DFT results

TiTa4Mn5 (P4/mmm) / DFT (PBEsol) / K_0: 244 GPa
BaSrHf2O6 (Fm-3m) / hybrid DFT (HSE06) (remark: doubtful) / directionally averaged hole effective mass (harmonic mean): 1.220 mₑ
Rb2CuNiCl6 (P-3m1), +2% isotropic strain within the (0001) plane / DFT (r2SCAN) (remark: doubtful) / net magnetization: 0.30 μ_B/atom
Mo2Cr3C2 (C2/m) / MS-PBEl (remark: doubtful: it includes the strain energy of another functional's geometry) / formation energy: 0.04 eV per atom
CoAl3 (P6_3/mmc), uniaxial [0001] strain of +1.5% / DFT (r2SCAN) / cell parameter a: 4.109 Å / c: 7.613 Å / theoretical density: 4.173 g/cm^3 / average nearest-neighbour interatomic distance: 2.435 Å / smallest first-neighbour distance of aluminum: 2.372 Å / distance from aluminum to the furthest atom in its first coordination sphere: 2.710 Å
BI3 (P6_3/m), at p = 8 GPa / rev-vdW-DF2 / conduction-band effective mass: 0.61 mₑ
CoPt3 (P4/nmm) / DFT (PBEsol) (remark: doubtful) / highest spin moment of any atom: 1.808 Bohr magnetons [experiment: CoPt3 (Cu3Au type, Pm-3m): ordered moment 1.64 μB (for Co, atomically ordered)]
ZrNbSi2Bi2 (P4mm), uniaxial [001] strain of -1.2% / SCAN / calculated bandgap: 0.00 eV
TaNbCo4Mo2 (P-4m2) / DFT (r2SCAN) / average volume per atom: 13.3 A^3/atom
YTiZr6 (P-6m2) / MACE-MPA-0 (machine-learned potential) / Voigt–Reuss–Hill shear modulus: 34.83 GPa / E_Hill: 91.66 GPa / elastic stiffness constant C11: 125.2 GPa / elastic stiffness constant C12: 62.18 GPa / elastic stiffness constant C13: 56.67 GPa / elastic stiffness constant C33: 146.1 GPa
In3Al3As4Bi2 (Cm) / DFT-LDA (remark: doubtful: it includes the strain energy of another functional's geometry) / formation energy: -0.15 eV per atom
CuIrNiAl (Pmmm) / DFT (PBEsol) (remark: without LO-TO splitting) / top zone-centre optical mode: 373 cm-1